## Ga8PdNa (space group C2/m, no. 12)
PBEsol results
remark: doubtful
⟨d_NN⟩ (Pd site, 16-fold coordination): 3.321 Å